DFT results

SSeSn$_{2}$ [R$\bar{3}$m] by PET-OMat-S (machine-learned potential) => energy per atom referenced to the Pmm2 structure -5.90 meV atom⁻¹
O$_{6}$Pb$_{2}$TiZr [P4mm] by PBE => energy per atom referenced to the Pmm2 structure -7.69 meV atom⁻¹
Au$_{3}$Sb [P$\bar{6}$m2] by PET-OMat-S (machine-learned potential) => energy per atom referenced to the Pmm2 structure 82.46 meV atom⁻¹